DFT results

Crystal	System	Theory	Remark	Activation barrier from the adsorbed reactant [eV]
elementary step cyclo[C(CC)CCH(O)CCHCH]* → cyclo[CCCH(O)CCHCH]* + C2* over Mo(111)	-	RPBE//rev-vdW-DF2	the saddle has no imaginary mode on a rigid slab; the barrier may be too low, as DFT didn't follow the whole path	0.96
reaction Ru(chd)(CO)2* → Ru(CO)2* + chd* on Ru(10-11)	chd: 1,3-cyclohexadiene	optB88-vdW//rev-vdW-DF2	the same calculation in rev-vdW-DF2 missed its lab check; only an estimate, as no saddle converged	0.67